Computed values

Compound & Space group & Method & Theoretical direct band gap [eV] \\
\hline
monoclinic NaAsTi$_2$O$_6$ & C2/m, No. 12 & DD-PBE0 & 3.613 \\